Simulation summary

SnSi6Ge7 in No. 5, +1% biaxial strain in the (100) plane, other dimensions held by PET-OMAD-S (machine-learned potential) -> energy difference ΔE with respect to the unstrained lattice 2.240 meV per atom, mean biaxial stress (tension positive) 1.592 GPa
SrCd2As2 in No. 164, -2.4% biaxial strain in the (0001) plane by PET-MAD-S 1.6 (machine-learned potential) -> energy difference ΔE with respect to the unstrained lattice 10.53 meV per atom, mean biaxial stress (tension positive) -2.811 GPa
Ga2NP in No. 156, -1.5% biaxial strain in the (0001) plane by WC (remark: doubtful: it includes the strain energy of another functional's geometry) -> energy difference ΔE with respect to the unstrained lattice 0.805 meV per atom
TiVC2 in No. 166, -2% biaxial strain in the (11-20) plane by GFN1-xTB (tight binding) -> energy difference ΔE with respect to the unstrained lattice 9.891 meV per atom, mean biaxial stress (tension positive) -8.911 GPa
Sb2Se3 in Pnma, +1.5% uniaxial strain along [010] by MACE-MPA-0+D3(BJ) (machine-learned potential) -> energy difference ΔE with respect to the unstrained lattice 0.751 meV per atom, uniaxial stress σ (positive in tension) 0.574 GPa
TiVO4 in No. 30, -2% uniaxial strain along [001] by PET-OMat-S (machine-learned potential) -> energy difference ΔE with respect to the unstrained lattice 2.654 meV per atom, uniaxial stress σ (positive in tension) -4.155 GPa
SrPbTi2O6 in No. 123, -2.4% biaxial strain in the (001) plane by DFT-r2SCAN -> energy difference ΔE with respect to the unstrained lattice 17.32 meV per atom, mean biaxial stress (tension positive) -10.07 GPa
La2Lu2N3F3 in Pm, +2% biaxial strain in the (001) plane, other dimensions held by DFT-r2SCAN -> energy difference ΔE with respect to the unstrained lattice 7.926 meV per atom, mean biaxial stress (tension positive) 4.311 GPa
CdZnSeTe in No. 156, +1.6% uniaxial strain along [11-20] by SevenNet-0 (machine-learned potential) -> energy difference ΔE with respect to the unstrained lattice 0.824 meV per atom, uniaxial stress σ (positive in tension) 0.554 GPa
CdCu2O3 in No. 156, -1.6% biaxial strain in the (0001) plane by SevenNet-l3i5 (machine-learned potential) -> energy difference ΔE with respect to the unstrained lattice 3.088 meV per atom, mean biaxial stress (tension positive) -2.267 GPa
Cd2HgS3 in No. 44, -2.25% biaxial strain in the (001) plane, other dimensions held by DFT-PBE -> energy difference ΔE with respect to the unstrained lattice 10.02 meV per atom, mean biaxial stress (tension positive) -2.819 GPa
Sn5Ge5Si2 in Cm, +5.4% shear strain between [100] and [010] by GFN1-xTB (tight binding) -> energy difference ΔE with respect to the unstrained lattice 6.601 meV per atom, tangential stress 1.462 GPa
ZrSn3S8 in No. 12, +1% uniaxial strain along [010] by MACE-MPA-0+D3(BJ) (machine-learned potential) -> energy difference ΔE with respect to the unstrained lattice 0.897 meV per atom, uniaxial stress σ (positive in tension) 1.265 GPa
TiHf2NbO8 in No. 65, +2.4% biaxial strain in the (001) plane by MACE-MPA-0 (machine-learned potential) -> energy difference ΔE with respect to the unstrained lattice 11.90 meV per atom, mean biaxial stress (tension positive) 6.540 GPa
Sr2ZrRuO6 in No. 87, +1.5% uniaxial strain along [100], other dimensions held by MACE-MPA-0 (machine-learned potential) -> energy difference ΔE with respect to the unstrained lattice 2.076 meV per atom, uniaxial stress σ (positive in tension) 3.266 GPa
Na3OCl in Pm-3m, -2% biaxial strain in the (111) plane by PET-OMAD-S (machine-learned potential) -> energy difference ΔE with respect to the unstrained lattice 3.189 meV per atom, mean biaxial stress (tension positive) -1.424 GPa
rock-salt TiN in Fm-3m, +1% uniaxial strain along [001], other dimensions held by GFN1-xTB (tight binding) -> energy difference ΔE with respect to the unstrained lattice 1.526 meV per atom, uniaxial stress σ (positive in tension) 3.536 GPa
SnSSe in P-3m1, +0.5% biaxial strain in the (0001) plane by PET-MAD-S 1.6+D3(BJ) (machine-learned potential) -> energy difference ΔE with respect to the unstrained lattice 0.560 meV per atom, mean biaxial stress (tension positive) 0.726 GPa
Ge5Si7 in P3m1, -1% uniaxial strain along [1-100] by GFN1-xTB (tight binding) -> energy difference ΔE with respect to the unstrained lattice 0.829 meV per atom, uniaxial stress σ (positive in tension) -1.119 GPa
InGaSSe in P3m1, +1.5% biaxial strain in the (0001) plane by PET-OMat-S+D3(BJ) (machine-learned potential) -> energy difference ΔE with respect to the unstrained lattice 3.369 meV per atom, mean biaxial stress (tension positive) 1.381 GPa
gray selenium (Se), +1.6% biaxial strain in the (0001) plane, other dimensions held by PET-MAD-S 1.6+D3(BJ) (machine-learned potential) (remark: doubtful: it relaxed to a cell whose proportions differ from the given one's by over 8%) -> energy difference ΔE with respect to the unstrained lattice 0.888 meV per atom, mean biaxial stress (tension positive) 0.280 GPa
zinc blende InN, -3% biaxial strain in the (001) plane, other dimensions held by DFT-PBEsol -> energy difference ΔE with respect to the unstrained lattice 28.65 meV per atom, mean biaxial stress (tension positive) -10.08 GPa
HfSTe, 2D sheet, +2% biaxial strain in its plane by DFT-PBE -> energy difference ΔE with respect to the unstrained lattice 6.336 meV per atom, avg. in-plane σ_2D (tension > 0) 1.273 N/m
SnSi7 in No. 215, +0.5% biaxial strain in the (001) plane by DFT (LDA) -> energy difference ΔE with respect to the unstrained lattice 0.507 meV per atom, mean biaxial stress (tension positive) 0.743 GPa